Simulation summary

crystal; symmetry; theory; remark; energy of mixing from ScGaO3 and SbGaO3 in the Pcca structure [meV/atom]
orthorhombic ScSbGa2O6; Pcc2, no. 27; HSEsol+SOC; doubtful: the cell and its end members may not have kept one structure; 23.16